formula & case & method & remark & result \\
\hline
a-InGaO (In:Ga = 2:1) & O atom (bonded to 3 In and 1 Ga; 2.83 Å from the defect) at an O vacancy (charge 0; the missing O was bonded to 2 In and 1 Ga; nearest metals Ga at 1.7 Å, In at 1.9 Å, In at 2.4 Å, In at 3.0 Å and Ga at 3.1 Å) & r²SCAN & such values missed their lab check; a learned potential made the glass & electric quadrupole coupling constant C_Q of the O-17 nucleus 3.48 MHz; electric-field-gradient (EFG) asymmetry η 0.85 \\
a-GaZnO (Ga:Zn = 5:1) & O atom (bonded to 3 Ga and 1 Zn; 3.29 Å from the defect) at an O vacancy (charge +2; the missing O was bonded to 3 Ga; nearest metals Ga at 1.9 Å, Ga at 2.6 Å, Ga at 2.8 Å, Ga at 3.0 Å and Ga at 3.0 Å) & HSE06 on r2SCAN geometries & such values missed their lab check; a learned potential made the glass; includes a lasting rearrangement of the glass & electric quadrupole coupling constant C_Q of the O-17 nucleus 5.14 MHz \\
amorphous In-Ga-Zn oxide (In:Ga:Zn = 5:1:6) & O atom (neighbours Zn at 1.98 Å (which has 5 O), In at 2.01 Å (4 O), In at 2.04 Å (4 O); 3.12 Å from the defect) at an O vacancy holding one H (charge +1; as H on metal; the missing O was bonded to 2 In and 1 Ga; nearest metals Ga at 1.8 Å, In at 2.5 Å, In at 2.5 Å, Zn at 3.2 Å and In at 3.6 Å) & HSE06 on r2SCAN geometries & such values missed their lab check; a learned potential made the glass & electric quadrupole coupling constant C_Q of the O-17 nucleus 6.71 MHz; electric-field-gradient (EFG) asymmetry η 0.42 \\
a-GaZnO (Ga:Zn = 1:2) & O atom (bonded to 2 Ga and 1 Zn; 3.86 Å from the defect) at interstitial H (charge -1; as H on metal; nearest metals Zn at 1.7 Å, Zn at 1.8 Å, Zn at 1.9 Å, Zn at 2.6 Å and Zn at 3.3 Å) & r²SCAN & such values missed their lab check; a learned potential made the glass; usually not the lowest form at this charge & electric quadrupole coupling constant C_Q of the O-17 nucleus 4.71 MHz; electric-field-gradient (EFG) asymmetry η 0.40 \\
a-InZnO (In:Zn = 1:3) & O atom (bonded to 1 In and 2 Zn; to 1 In and 3 Zn without the defect; 2.77 Å from the defect) at interstitial H (charge -1; as H on metal; nearest metals Zn at 1.6 Å, In at 1.9 Å, Zn at 2.7 Å, Zn at 3.0 Å and Zn at 3.1 Å) & HSE06 on r2SCAN geometries & such values missed their lab check; a learned potential made the glass; usually not the lowest form at this charge & electric quadrupole coupling constant C_Q of the O-17 nucleus 4.75 MHz \\
amorphous Ga2O3 & O atom (bonded to 3 Ga; 3.01 Å from the defect) at an O vacancy (charge 0; the missing O was bonded to 3 Ga; nearest metals Ga at 1.4 Å, Ga at 1.5 Å, Ga at 2.8 Å, Ga at 3.2 Å and Ga at 3.3 Å) & r²SCAN & such values missed their lab check; a learned potential made the glass & electric quadrupole coupling constant C_Q of the O-17 nucleus 4.38 MHz; electric-field-gradient (EFG) asymmetry η 0.52 \\
amorphous In-Zn oxide (In:Zn = 1:5) & O atom (bonded to 4 Zn at 1.92 to 2.16 Å), defect-free, quenched sample 3 & HSE06 on r2SCAN geometries & such values missed their lab check; a learned potential made the glass & electric quadrupole coupling constant C_Q of the O-17 nucleus 2.79 MHz \\
amorphous In-Ga-Zn oxide (In:Ga:Zn = 1:1:4) & O atom (bonded to 1 Ga and 2 Zn; 3.09 Å from the defect) at interstitial H (charge -1; as H on metal; nearest metals Zn at 1.6 Å, Zn at 1.7 Å, Ga at 3.0 Å, Ga at 3.1 Å and Zn at 3.6 Å) & r²SCAN & such values missed their lab check; a learned potential made the glass; usually not the lowest form at this charge & electric quadrupole coupling constant C_Q of the O-17 nucleus 4.48 MHz; electric-field-gradient (EFG) asymmetry η 0.20 \\
a-InGaO (In:Ga = 3:1) & O atom (bonded to 4 In; 3.41 Å from the defect) at interstitial H (charge +1; as a hydroxyl; nearest metals In at 2.6 Å, Ga at 2.6 Å, Ga at 2.7 Å, In at 2.9 Å and In at 2.9 Å) & LAK on r2SCAN geometries & such values missed their lab check; a learned potential made the glass & electric quadrupole coupling constant C_Q of the O-17 nucleus -1.85 MHz \\
amorphous mixed oxide of indium, gallium and zinc in the atomic proportions 1:3:2 & O atom (bonded to 2 Ga and 2 Zn; 2.99 Å from the defect) at an O vacancy with one H 2.1 Å away (charge -1; as H on metal; the missing O was bonded to 1 In, 1 Ga and 1 Zn; the metals nearest to the vacant site are Zn at 1.5 Å, Ga at 1.6 Å, In at 2.4 Å, Ga at 3.1 Å and Zn at 3.3 Å) & HSE06 on r2SCAN geometries & such values missed their lab check; a learned potential made the glass; the structure isn't a minimum in HSE06; metals trap two of the electrons, and in HSE06 such forms are almost never as stable as charge +1 & electric quadrupole coupling constant C_Q of the O-17 nucleus -1.82 MHz \\
amorphous mixed oxide of indium, gallium and zinc in the atomic proportions 5:1:3 & O atom (bonded to 2 In and 2 Zn at 2.00 to 2.20 Å), defect-free, melt-quenched sample 6 & r²SCAN & such values missed their lab check; a learned potential made the glass & electric quadrupole coupling constant C_Q of the O-17 nucleus 2.14 MHz; electric-field-gradient (EFG) asymmetry η 0.85 \\
amorphous mixed oxide of indium, gallium and zinc in the atomic proportions 4:1:1 & O atom (bonded to 4 In at 2.16 to 2.41 Å), defect-free, melt-quenched sample 5 & HSE06 on r2SCAN geometries & such values missed their lab check; a learned potential made the glass; the sign means little, as η is near 1 & electric quadrupole coupling constant C_Q of the O-17 nucleus -1.56 MHz \\
amorphous mixed oxide of indium, gallium and zinc in the atomic proportions 2:3:1 & O atom (bonded to 1 In and 2 Zn; 3.05 Å from the defect) at an O vacancy holding one H (charge +1; as H on metal; the missing O was bonded to 1 In, 1 Ga and 2 Zn; nearest metals Zn at 1.9 Å, Zn at 2.0 Å, Ga at 2.1 Å, In at 2.4 Å and In at 3.3 Å) & LAK on r2SCAN geometries & such values missed their lab check; a learned potential made the glass & electric quadrupole coupling constant C_Q of the O-17 nucleus 4.21 MHz \\
a-GaZnO (Ga:Zn = 1:5) & O atom (bonded to 1 Ga and 2 Zn at 1.82 to 1.96 Å) (the higher in coupling of 2 such), defect-free, melt-quenched sample 7 & r²SCAN & such values missed their lab check; a learned potential made the glass & electric quadrupole coupling constant C_Q of the O-17 nucleus 5.26 MHz; electric-field-gradient (EFG) asymmetry η 0.40 \\
a-InZnO (In:Zn = 1:1) & O atom (bonded to 3 In and 1 Zn; 3.71 Å from the defect) at interstitial H (charge +1; as a hydroxyl; nearest metals Zn at 2.2 Å, In at 2.6 Å, In at 2.7 Å, In at 2.7 Å and In at 2.9 Å) & LAK on r2SCAN geometries & such values missed their lab check; a learned potential made the glass & electric quadrupole coupling constant C_Q of the O-17 nucleus -2.09 MHz \\
amorphous In-Ga-Zn oxide (In:Ga:Zn = 3:2:1) & O atom (bonded to 1 In and 2 Ga; 3.03 Å from the defect) at an O vacancy holding two H (charge +2; as one H on metal and a hydroxyl; the missing O was bonded to 1 In, 1 Ga and 1 Zn; nearest metals Zn at 1.9 Å, Ga at 1.9 Å, In at 2.3 Å, Ga at 3.3 Å and In at 3.7 Å) & LAK on r2SCAN geometries & such values missed their lab check; a learned potential made the glass & electric quadrupole coupling constant C_Q of the O-17 nucleus 4.10 MHz \\
a-InZnO (In:Zn = 5:1) & O atom (bonded to 3 In and 1 Zn; 3.14 Å from the defect) at an O vacancy with one H 4.1 Å away (charge +1; as H on metal; the missing O was bonded to 4 In; the metals nearest to the vacant site are In at 2.2 Å, In at 2.3 Å, In at 2.5 Å, In at 2.7 Å and Zn at 2.9 Å) & LAK on r2SCAN geometries & such values missed their lab check; a learned potential made the glass & electric quadrupole coupling constant C_Q of the O-17 nucleus 2.46 MHz \\
amorphous Ga-Zn oxide (Ga:Zn = 1:1) & O atom (bonded to 2 Ga and 1 Zn; 3.50 Å from the defect) at an O vacancy (charge +2; the missing O was bonded to 4 Zn; nearest metals Zn at 1.8 Å, Zn at 2.1 Å, Zn at 2.4 Å, Zn at 2.5 Å and Ga at 3.0 Å) & LAK on r2SCAN geometries & such values missed their lab check; a learned potential made the glass & electric quadrupole coupling constant C_Q of the O-17 nucleus 4.24 MHz \\
amorphous mixed oxide of indium, gallium and zinc in the atomic proportions 10:1:1 & O atom (of a hydroxyl; neighbours Zn at 2.09 Å (which has 5 O), In at 2.20 Å (6 O), In at 2.29 Å (5 O); H at 0.969 Å; 0.97 Å from the defect) at interstitial H (charge -1; as a hydroxyl; nearest metals Zn at 2.5 Å, In at 2.6 Å, In at 2.8 Å, In at 2.9 Å and In at 3.3 Å) & LAK on r2SCAN geometries & such values missed their lab check; a learned potential made the glass; it may ionize in a larger cell; metals trap two of the electrons, and in HSE06 such forms are almost never as stable as charge +1 & electric quadrupole coupling constant C_Q of the O-17 nucleus -6.93 MHz; electric-field-gradient (EFG) asymmetry η 0.31 \\
a-InZnO (In:Zn = 2:1) & O atom (bonded to 3 In and 1 Zn; 3.39 Å from the defect) at interstitial H (charge -1; as a hydroxyl; nearest metals In at 2.5 Å, Zn at 2.5 Å, In at 2.6 Å, In at 2.7 Å and In at 3.0 Å) & r²SCAN & such values missed their lab check; a learned potential made the glass; it may ionize in a larger cell; metals trap two of the electrons, and in HSE06 such forms are almost never as stable as charge +1 & electric quadrupole coupling constant C_Q of the O-17 nucleus -1.78 MHz; electric-field-gradient (EFG) asymmetry η 0.10 \\
amorphous mixed oxide of indium, gallium and zinc in the atomic proportions 1:1:2 & O atom (bonded to 2 In, 1 Ga and 1 Zn; 3.38 Å from the defect) at an O vacancy (charge +2; the missing O was bonded to 2 In and 2 Zn; nearest metals Zn at 1.8 Å, In at 2.3 Å, In at 2.3 Å, Zn at 2.8 Å and Ga at 3.3 Å) & r²SCAN & such values missed their lab check; a learned potential made the glass & electric quadrupole coupling constant C_Q of the O-17 nucleus -2.23 MHz; electric-field-gradient (EFG) asymmetry η 0.80 \\
amorphous mixed oxide of indium, gallium and zinc in the atomic proportions 1:4:1 & O atom (bonded to 1 In and 2 Ga; 3.35 Å from the defect) at an O vacancy holding one H (charge +1; as H on metal; the missing O was bonded to 3 Ga; nearest metals Ga at 1.7 Å, Ga at 1.9 Å, Ga at 2.4 Å, Ga at 3.6 Å and Ga at 3.8 Å) & LAK on r2SCAN geometries & such values missed their lab check; a learned potential made the glass & electric quadrupole coupling constant C_Q of the O-17 nucleus 4.19 MHz \\
amorphous Ga-Zn oxide (Ga:Zn = 2:1) & O atom (bonded to 3 Ga at 1.85 to 1.89 Å), defect-free, quenched sample 5 & r²SCAN & such values missed their lab check; a learned potential made the glass & electric quadrupole coupling constant C_Q of the O-17 nucleus 6.27 MHz; electric-field-gradient (EFG) asymmetry η 0.57 \\
InGaZnO$_4$ in the amorphous phase & O atom (bonded to 1 In, 1 Ga and 1 Zn; 3.73 Å from the defect) at interstitial H (charge -1; as H on metal; nearest metals In at 1.8 Å, In at 2.2 Å, Zn at 2.4 Å, Ga at 3.1 Å and Ga at 3.3 Å) & HSE06 on r2SCAN geometries & such values missed their lab check; a learned potential made the glass; usually not the lowest form at this charge; includes a lasting rearrangement of the glass & electric quadrupole coupling constant C_Q of the O-17 nucleus -3.32 MHz \\